We ran scalar-relativistic PBE0 on an isolated B⁰–V⁰ atom pair (lowest electronic state found, relative to the separated-atom limit) (remark: not checked against measurements) and found that its interaction energy (0.8 Å apart) is 53.62 eV, its interaction energy (0.9 Å apart) is 30.55 eV, its interaction energy (1 Å apart) is 17.22 eV, its interaction energy (1.1 Å apart) is 9.575 eV, its interaction energy (1.2 Å apart) is 5.070 eV and its interaction energy (1.3 Å apart) is 2.300 eV. When an isolated pair of neutral Ge and Ag atoms (lowest electronic state found, relative to the separate atoms) is calculated with scalar-relativistic ωB97M-V (remark: not checked against measurements), the interaction energy (0.3 Å apart) is 9307.2 eV, the interaction energy (0.35 Å apart) is 6220.7 eV, the interaction energy (0.4 Å apart) is 4357.7 eV, the interaction energy (0.45 Å apart) is 3135.4 eV, the interaction energy (0.5 Å apart) is 2230.6 eV and the interaction energy (0.6 Å apart) is 1193.9 eV. We ran scalar-relativistic r²SCAN on an isolated Te⁰–Hf⁰ atom pair (lowest electronic state found, relative to the separated-atom limit) (remark: not checked against measurements; lacks spin-orbit coupling, which matters here) and found that its interaction energy (1.1 Å apart) is 189.0 eV, its interaction energy (1.2 Å apart) is 125.1 eV, its interaction energy (1.3 Å apart) is 82.85 eV, its interaction energy (1.4 Å apart) is 55.24 eV, its interaction energy (1.5 Å apart) is 37.00 eV and its interaction energy (1.6 Å apart) is 24.02 eV. When an isolated pair of neutral Zn and Tc atoms (lowest electronic state found, relative to the separate atoms) is calculated with scalar-relativistic MP2 (remark: not checked against measurements), the interaction energy (0.7 Å apart) is 585.0 eV, the interaction energy (0.8 Å apart) is 342.9 eV, the interaction energy (0.9 Å apart) is 210.9 eV, the interaction energy (1 Å apart) is 133.0 eV, the interaction energy (1.1 Å apart) is 84.81 eV and the interaction energy (1.2 Å apart) is 54.61 eV. We ran scalar-relativistic LDA on an isolated Sc⁰–Hf⁰ atom pair (lowest electronic state found, relative to the separated-atom limit) (remark: not checked against measurements) and found that its interaction energy (0.7 Å apart) is 605.4 eV, its interaction energy (0.8 Å apart) is 355.3 eV and its interaction energy (0.9 Å apart) is 212.8 eV. We ran scalar-relativistic r²SCAN on an isolated He⁰–Ta⁰ atom pair (lowest electronic state found, relative to the separated-atom limit) (remark: not checked against measurements; lacks spin-orbit coupling, which matters here) and found that its interaction energy (3.25 Å apart) is 0.053 eV. When an isolated pair of neutral S and Ba atoms (lowest electronic state found, relative to the separate atoms) is calculated with scalar-relativistic Hartree-Fock (remark: not checked against measurements), the interaction energy (0.25 Å apart) is 9243.3 eV, the interaction energy (0.3 Å apart) is 6131.5 eV, the interaction energy (0.35 Å apart) is 4132.3 eV, the interaction energy (0.4 Å apart) is 2899.7 eV, the interaction energy (0.45 Å apart) is 2112.3 eV and the interaction energy (0.5 Å apart) is 1586.7 eV. When an isolated pair of neutral Na and Cs atoms (lowest electronic state found, relative to the separate atoms) is calculated with scalar-relativistic r²SCAN (remark: not checked against measurements), the interaction energy (2 Å apart) is 4.415 eV, the interaction energy (2.2 Å apart) is 2.446 eV, the interaction energy (2.4 Å apart) is 1.359 eV, the interaction energy (2.6 Å apart) is 0.707 eV, the interaction energy (2.8 Å apart) is 0.282 eV and the interaction energy (3 Å apart) is -0.010 eV. When an isolated Cr⁰–Kr⁰ atom pair (lowest electronic state found, relative to the separated-atom limit) is calculated with scalar-relativistic r²SCAN (remark: not checked against measurements), the interaction energy (0.25 Å apart) is 9075.2 eV, the interaction energy (0.3 Å apart) is 5962.9 eV, the interaction energy (0.35 Å apart) is 4093.7 eV, the interaction energy (0.4 Å apart) is 2788.6 eV, the interaction energy (0.45 Å apart) is 1965.3 eV and the interaction energy (0.5 Å apart) is 1433.8 eV. When an isolated pair of neutral Mn and Kr atoms (lowest electronic state found, relative to the separate atoms) is calculated with scalar-relativistic CCSD(T) (remark: not checked against measurements), the interaction energy (0.35 Å apart) is 4192.0 eV, the interaction energy (0.4 Å apart) is 2856.2 eV, the interaction energy (0.45 Å apart) is 2019.0 eV, the interaction energy (0.5 Å apart) is 1478.6 eV, the interaction energy (0.6 Å apart) is 846.2 eV and the interaction energy (0.7 Å apart) is 505.0 eV. We ran scalar-relativistic Hartree-Fock on an isolated pair of neutral Mg and Ti atoms (lowest electronic state found, relative to the separate atoms) (remark: not checked against measurements) and found that its interaction energy (1.6 Å apart) is 8.996 eV, its interaction energy (1.8 Å apart) is 5.573 eV, its interaction energy (2 Å apart) is 3.570 eV, its interaction energy (2.2 Å apart) is 2.321 eV, its interaction energy (2.4 Å apart) is 1.569 eV and its interaction energy (2.6 Å apart) is 1.098 eV. We ran scalar-relativistic Hartree-Fock on an isolated Xe⁰–Au⁰ atom pair (lowest electronic state found, relative to the separated-atom limit) (remark: not checked against measurements) and found that its interaction energy (1.5 Å apart) is 43.47 eV, its interaction energy (1.6 Å apart) is 29.15 eV, its interaction energy (1.8 Å apart) is 13.24 eV, its interaction energy (2 Å apart) is 6.120 eV, its interaction energy (2.2 Å apart) is 2.955 eV and its interaction energy (2.4 Å apart) is 1.548 eV. We ran scalar-relativistic MP2 on an isolated Cl⁰–Rh⁰ atom pair (lowest electronic state found, relative to the separated-atom limit) (remark: not checked against measurements) and found that its interaction energy (0.7 Å apart) is 480.9 eV, its interaction energy (0.8 Å apart) is 289.4 eV, its interaction energy (0.9 Å apart) is 171.7 eV, its interaction energy (1 Å apart) is 103.5 eV, its interaction energy (1.1 Å apart) is 62.63 eV and its interaction energy (1.2 Å apart) is 38.01 eV. We ran scalar-relativistic MP2 on an isolated Zr⁰–La⁰ atom pair (lowest electronic state found, relative to the separated-atom limit) (remark: not checked against measurements; far from CCSD(T), as second order isn't enough) and found that its interaction energy (1.8 Å apart) is 5.844 eV. When an isolated H⁰–Y⁰ atom pair (lowest electronic state found, relative to the separated-atom limit) is calculated with scalar-relativistic Hartree-Fock (remark: not checked against measurements), the interaction energy (0.05 Å apart) is 7494.0 eV, the interaction energy (0.07 Å apart) is 4696.3 eV, the interaction energy (0.1 Å apart) is 2757.9 eV, the interaction energy (0.125 Å apart) is 1921.1 eV, the interaction energy (0.15 Å apart) is 1397.1 eV and the interaction energy (0.2 Å apart) is 809.3 eV. We ran scalar-relativistic r²SCAN on an isolated Ne⁰–Ti⁰ atom pair (lowest electronic state found, relative to the separated-atom limit) (remark: not checked against measurements; r2SCAN's free Ti atom has a configuration that isn't the lowest in CCSD(T)) and found that its interaction energy (0.7 Å apart) is 165.3 eV, its interaction energy (0.8 Å apart) is 104.3 eV, its interaction energy (0.9 Å apart) is 69.09 eV, its interaction energy (1 Å apart) is 46.42 eV, its interaction energy (1.1 Å apart) is 30.78 eV and its interaction energy (1.2 Å apart) is 20.08 eV. We ran scalar-relativistic PBE0 on an isolated pair of neutral Sb and Au atoms (lowest electronic state found, relative to the separate atoms) (remark: not checked against measurements) and found that its interaction energy (0.9 Å apart) is 520.6 eV, its interaction energy (1 Å apart) is 330.8 eV, its interaction energy (1.1 Å apart) is 213.8 eV, its interaction energy (1.2 Å apart) is 138.9 eV, its interaction energy (1.3 Å apart) is 89.23 eV and its interaction energy (1.4 Å apart) is 56.65 eV. We ran scalar-relativistic PBE0 on an isolated pair of neutral Cd and Pt atoms (lowest electronic state found, relative to the separate atoms) (remark: not checked against measurements; lacks spin-orbit coupling, which matters here) and found that its interaction energy (1.8 Å apart) is 7.334 eV, its interaction energy (2 Å apart) is 1.660 eV, its interaction energy (2.2 Å apart) is -0.486 eV and its interaction energy (2.4 Å apart) is -1.083 eV. When an isolated Ti⁰–Mn⁰ atom pair (lowest electronic state found, relative to the separated-atom limit) is calculated with scalar-relativistic LDA (remark: not checked against measurements), the interaction energy (0.2 Å apart) is 10273.3 eV, the interaction energy (0.25 Å apart) is 6339.7 eV, the interaction energy (0.3 Å apart) is 4060.0 eV, the interaction energy (0.35 Å apart) is 2713.7 eV, the interaction energy (0.4 Å apart) is 1894.7 eV and the interaction energy (0.45 Å apart) is 1376.6 eV. When an isolated Ta⁰–Re⁰ atom pair (lowest electronic state found, relative to the separated-atom limit) is calculated with scalar-relativistic PBE0 (remark: not checked against measurements; lacks spin-orbit coupling, which matters here), the interaction energy (1.8 Å apart) is -1.819 eV and the interaction energy (2 Å apart) is -3.518 eV. We ran scalar-relativistic LDA on an isolated Zn⁰–Ta⁰ atom pair (lowest electronic state found, relative to the separated-atom limit) (remark: not checked against measurements) and found that its interaction energy (0.8 Å apart) is 426.4 eV and its interaction energy (0.9 Å apart) is 253.8 eV. We ran scalar-relativistic CCSD(T) on an isolated Mo⁰–Ru⁰ atom pair (lowest electronic state found, relative to the separated-atom limit) (remark: not checked against measurements) and found that its interaction energy (0.45 Å apart) is 3683.5 eV, its interaction energy (0.5 Å apart) is 2669.6 eV, its interaction energy (0.6 Å apart) is 1514.6 eV, its interaction energy (0.7 Å apart) is 898.6 eV, its interaction energy (0.8 Å apart) is 527.1 eV and its interaction energy (0.9 Å apart) is 306.3 eV. We ran scalar-relativistic Hartree-Fock on an isolated Ar⁰–Nb⁰ atom pair (lowest electronic state found, relative to the separated-atom limit) (remark: not checked against measurements) and found that its interaction energy (2 Å apart) is 3.518 eV, its interaction energy (2.2 Å apart) is 1.660 eV, its interaction energy (2.4 Å apart) is 0.816 eV, its interaction energy (2.6 Å apart) is 0.440 eV and its interaction energy (2.8 Å apart) is 0.268 eV. When an isolated Se⁰–Te⁰ atom pair (lowest electronic state found, relative to the separated-atom limit) is calculated with scalar-relativistic LDA (remark: not checked against measurements), the interaction energy (2.2 Å apart) is -4.251 eV.